Simulation summary

Crystal & Case & Method & Remark & ²⁹Si Fermi contact term [MHz] & Anisotropic ²⁹Si hyperfine constant b (A∥ = a + 2b) [MHz] \\
\hline
4H-silicon carbide & O-vacancy pair (O_C–Vac_Si), 4H polytype, charge 0, spin 1, on the hexagonal site of C and the quasi-cubic site of Si, about Cs symmetry, nucleus: Si with 4 C at 1.82 to 1.90 Å, 1.82 Å from the atom with the most spin, mean of 2 alike, the higher in isotropic coupling's size of 2 such & r2SCAN on HSE06 geometries & the isotropic part lacks core polarization & 14.1 & 0.11 \\